Calculated properties

Al2Ni (space group C2/c, No. 15); GGA-PBE; ρ_calc: 4.631 g/cm3; mean distance to the closest neighbouring atom: 2.585 Å; lattice parameter along the a axis: 4.543 Å; unit cell dimension b: 7.881 Å; c-axis length: 4.836 Å; ∠(a, c) of the conventional cell: 111.0 deg